DFT results

Calculations on triclinic C$_{6}$H$_{8}$F$_{4}$Hg$_{2}$N$_{2}$ (P$\bar{1}$, #2) with PET-MAD-S 1.6+D3(BJ) (machine-learned potential) yield a G$_{VRH}$ of 8.89 GPa, a Hill-averaged Young's modulus of 23.94 GPa and a polycrystalline Poisson's ratio ν (Hill average) of 0.345. Calculations on trigonal Ir$_{5}$NiCu$_{4}$ (P3m1, #156) with SevenNet-0 (machine-learned potential) yield a G$_{VRH}$ of 58.02 GPa, a Hill-averaged Young's modulus of 160.3 GPa, an elastic stiffness constant C$_{11}$ of 326.0 GPa, an elastic stiffness constant C$_{12}$ of 217.8 GPa, an elastic stiffness constant C$_{13}$ of 158.6 GPa and an elastic stiffness constant C$_{33}$ of 312.1 GPa. With PET-OMat-S (machine-learned potential), we obtain for orthorhombic TiNb$_{3}$B$_{4}$ (Pmm2, #25) a G$_{VRH}$ of 187.3 GPa, a Hill-averaged Young's modulus of 446.9 GPa, a polycrystalline Poisson's ratio ν (Hill average) of 0.193, an aggregate compressional wave velocity V$_{P}$ of 8.528 km/s, a transverse acoustic velocity v$_{T}$ in polycrystalline form of 5.260 km/s and a Debye temperature (elastic) of 769.0 K. With SevenNet-l3i5 (machine-learned potential), we obtain for CuAu-ordered In$_{0.5}$Ga$_{0.5}$P a G$_{VRH}$ of 37.84 GPa, a Hill-averaged Young's modulus of 94.45 GPa, an elastic stiffness constant C$_{11}$ of 116.8 GPa, an elastic stiffness constant C$_{12}$ of 27.04 GPa, an elastic stiffness constant C$_{13}$ of 43.08 GPa and an elastic stiffness constant C$_{33}$ of 102.5 GPa. With PET-OMat-S+D3(BJ) (machine-learned potential), we obtain for SnZrVS6 (P3m1) a G$_{VRH}$ of 24.63 GPa, a Hill-averaged Young's modulus of 61.18 GPa, an elastic stiffness constant C$_{11}$ of 120.0 GPa, an elastic stiffness constant C$_{12}$ of 34.35 GPa, an elastic stiffness constant C$_{13}$ of 13.31 GPa and an elastic stiffness constant C$_{33}$ of 43.78 GPa. Calculations on orthorhombic TaTiCo$_{10}$ (Pmmm, #47) with SevenNet-0 (machine-learned potential) yield a G$_{VRH}$ of 64.43 GPa, a Hill-averaged Young's modulus of 172.7 GPa, a polycrystalline Poisson's ratio ν (Hill average) of 0.340, an aggregate compressional wave velocity V$_{P}$ of 5.192 km/s, a transverse acoustic velocity v$_{T}$ in polycrystalline form of 2.557 km/s and a Debye temperature (elastic) of 378.8 K. With PET-OMAD-S (machine-learned potential), we obtain for La3Zn4Si2 (P-62m) a G$_{VRH}$ of 34.92 GPa, a Hill-averaged Young's modulus of 89.77 GPa, an elastic stiffness constant C$_{11}$ of 96.10 GPa, an elastic stiffness constant C$_{12}$ of 44.31 GPa, an elastic stiffness constant C$_{13}$ of 57.60 GPa and an elastic stiffness constant C$_{33}$ of 128.0 GPa. Calculations on orthorhombic Ta$_{3}$GeN (Cmcm, #63) with PET-OMat-S (machine-learned potential) yield a G$_{VRH}$ of 79.05 GPa, a Hill-averaged Young's modulus of 211.9 GPa, a polycrystalline Poisson's ratio ν (Hill average) of 0.340, an aggregate compressional wave velocity V$_{P}$ of 4.761 km/s, a transverse acoustic velocity v$_{T}$ in polycrystalline form of 2.343 km/s and a Debye temperature (elastic) of 321.1 K. With MACE-MPA-0 (machine-learned potential), we obtain for tetragonal CoPt$_{12}$Li$_{3}$ (P4/mmm, #123) a G$_{VRH}$ of 80.03 GPa, a Hill-averaged Young's modulus of 210.2 GPa, an elastic stiffness constant C$_{11}$ of 258.3 GPa, an elastic stiffness constant C$_{12}$ of 150.0 GPa, an elastic stiffness constant C$_{13}$ of 152.3 GPa and an elastic stiffness constant C$_{33}$ of 260.9 GPa. Calculations on trigonal BaSrTe$_{2}$O$_{8}$ (P$\bar{3}$m1, #164) with SevenNet-0 (machine-learned potential) yield a G$_{VRH}$ of 10.56 GPa, a Hill-averaged Young's modulus of 29.08 GPa, an elastic stiffness constant C$_{11}$ of 55.15 GPa, an elastic stiffness constant C$_{12}$ of 36.09 GPa, an elastic stiffness constant C$_{13}$ of 27.01 GPa and an elastic stiffness constant C$_{33}$ of 62.54 GPa. With MEAM (force field), we obtain for MnCo2Ni9 (I4/mmm) (I4/mmm order with 67% unlike pairs) a G$_{VRH}$ of 86.07 GPa, a Hill-averaged Young's modulus of 224.3 GPa, a Γ-point frequency of the computational cell's topmost phonon branch of 321.0 1/cm, an energy relative to the P4/mmm ordering of 0.968 meV atom⁻¹, a polycrystalline Poisson's ratio ν (Hill average) of 0.303 and an aggregate compressional wave velocity V$_{P}$ of 5.896 km/s. With DFT-PBEsol, we obtain for cubic SrGeCl$_{6}$ (Fm$\bar{3}$m, #225) a G$_{VRH}$ of 8.28 GPa, a Hill-averaged Young's modulus of 22.42 GPa, an elastic stiffness constant C$_{11}$ of 66.12 GPa, an elastic stiffness constant C$_{12}$ of 5.47 GPa and an elastic stiffness constant C$_{44}$ of 2.01 GPa. Calculations on orthorhombic CoAg$_{6}$Cu$_{5}$ (Immm, #71) with PET-OMat-S (machine-learned potential) yield a G$_{VRH}$ of 32.89 GPa, a Hill-averaged Young's modulus of 89.62 GPa, a polycrystalline Poisson's ratio ν (Hill average) of 0.362, an aggregate compressional wave velocity V$_{P}$ of 3.988 km/s, a transverse acoustic velocity v$_{T}$ in polycrystalline form of 1.852 km/s and a Debye temperature (elastic) of 253.1 K. With GFN1-xTB (tight binding), we obtain for tetragonal ordered Al$_{0.8}$Ga$_{0.2}$P (I$\bar{4}$, #82) a G$_{VRH}$ of 36.20 GPa, a Hill-averaged Young's modulus of 91.39 GPa, an elastic stiffness constant C$_{11}$ of 105.5 GPa, an elastic stiffness constant C$_{12}$ of 39.91 GPa, an elastic stiffness constant C$_{13}$ of 47.08 GPa and an elastic stiffness constant C$_{33}$ of 97.22 GPa. With PET-OMAD-S (machine-learned potential), we obtain for ScNbN2 (P3m1) a G$_{VRH}$ of 140.5 GPa, a Hill-averaged Young's modulus of 353.4 GPa, a Γ-point frequency of the computational cell's topmost phonon branch of 683.0 1/cm, an energy relative to the P63/mmc ordering of 211.6 meV atom⁻¹, a polycrystalline Poisson's ratio ν (Hill average) of 0.258 and an aggregate compressional wave velocity V$_{P}$ of 8.190 km/s. With DFT-PBEsol, we obtain for Mg2MnSe3 (Imm2) a G$_{VRH}$ of 14.23 GPa, a Hill-averaged Young's modulus of 39.02 GPa, a largest single-site spin moment (m$_{max}$) of 4.245 μ_B, a MAE (positive for easy axis) of -0.013 meV atom⁻¹, a MAE per unit volume (positive for easy-axis anisotropy) of -0.079 MJ/m³ and an orbital contribution to the magnetic moment of the most magnetic element of 0.011 μ_B. Calculations on Hg2SeTe (R3m) with DFT-PBEsol yield a G$_{VRH}$ of 13.80 GPa, a Hill-averaged Young's modulus of 37.61 GPa, an elastic stiffness constant C$_{11}$ of 68.74 GPa, an elastic stiffness constant C$_{12}$ of 36.34 GPa, an elastic stiffness constant C$_{13}$ of 31.73 GPa and an elastic stiffness constant C$_{33}$ of 74.22 GPa. Calculations on trigonal CsMnFeO$_{6}$ (P$\bar{3}$1c, #163) with PET-OMat-S (machine-learned potential) (remark: not the ground state) yield a G$_{VRH}$ of 15.43 GPa, a Hill-averaged Young's modulus of 41.15 GPa, a Γ-point frequency of the computational cell's topmost phonon branch of 563.3 1/cm, an energy relative to the P$\bar{3}$1m ordering of 14.00 meV atom⁻¹, a polycrystalline Poisson's ratio ν (Hill average) of 0.333 and an aggregate compressional wave velocity V$_{P}$ of 4.005 km/s. With MACE-MPA-0 (machine-learned potential), we obtain for monoclinic Ca$_{5}$MnSe$_{6}$ (C2/m, #12) a G$_{VRH}$ of 31.36 GPa, a Hill-averaged Young's modulus of 78.04 GPa, a polycrystalline Poisson's ratio ν (Hill average) of 0.244, an aggregate compressional wave velocity V$_{P}$ of 4.853 km/s, a transverse acoustic velocity v$_{T}$ in polycrystalline form of 2.823 km/s and a Debye temperature (elastic) of 316.2 K. With MACE-MPA-0 (machine-learned potential), we obtain for trigonal ordered Cs$_{1.5}$Na$_{1.5}$P (P3m1, #156) a G$_{VRH}$ of 6.60 GPa, a Hill-averaged Young's modulus of 16.62 GPa, an elastic stiffness constant C$_{11}$ of 32.36 GPa, an elastic stiffness constant C$_{12}$ of 9.21 GPa, an elastic stiffness constant C$_{13}$ of 4.46 GPa and an elastic stiffness constant C$_{33}$ of 13.50 GPa. Calculations on monoclinic Cs$_{6}$H$_{2}$ClF$_{3}$ (Cm, #8) with DFT-PBEsol yield a G$_{VRH}$ of 8.18 GPa, a Hill-averaged Young's modulus of 20.91 GPa, a polycrystalline Poisson's ratio ν (Hill average) of 0.279, an aggregate compressional wave velocity V$_{P}$ of 2.543 km/s and a transverse acoustic velocity v$_{T}$ in polycrystalline form of 1.409 km/s. Calculations on rhombohedral HgTl$_{4}$P$_{4}$Te (R3m, #160) with MACE-MPA-0 (machine-learned potential) yield a G$_{VRH}$ of 8.15 GPa, a Hill-averaged Young's modulus of 23.15 GPa, an elastic stiffness constant C$_{11}$ of 63.54 GPa, an elastic stiffness constant C$_{12}$ of 40.83 GPa, an elastic stiffness constant C$_{13}$ of 39.08 GPa and an elastic stiffness constant C$_{33}$ of 72.27 GPa. Calculations on cubic Li$_{3}$BiO$_{4}$ (I$\bar{4}$3m, #217) (using the Li$_{3}$NbO$_{4}$ cell parameters) with DFT (r2SCAN) yield a G$_{VRH}$ of 63.08 GPa, a Hill-averaged Young's modulus of 163.9 GPa, an elastic stiffness constant C$_{11}$ of 196.1 GPa, an elastic stiffness constant C$_{12}$ of 105.7 GPa and an elastic stiffness constant C$_{44}$ of 78.84 GPa. Calculations on tetragonal Ga$_{4}$C$_{2}$SSe (I$\bar{4}$, #82) (using the Al$_{4}$C$_{2}$SSe cell parameters) with PET-OMat-S+D3(BJ) (machine-learned potential) yield a G$_{VRH}$ of 66.43 GPa, a Hill-averaged Young's modulus of 168.8 GPa, an elastic stiffness constant C$_{11}$ of 186.0 GPa, an elastic stiffness constant C$_{12}$ of 85.21 GPa, an elastic stiffness constant C$_{13}$ of 96.16 GPa and an elastic stiffness constant C$_{33}$ of 176.0 GPa.